DFT results

| Compound | Space group | Case | Functional | Volume per atom [A^3/atom] |
|---|---|---|---|---|
| Cu$_{2}$GaBS$_{4}$ | I-4, tetragonal | +4.5% uniaxial strain along [100] | DFT-r2SCAN | 16.5 |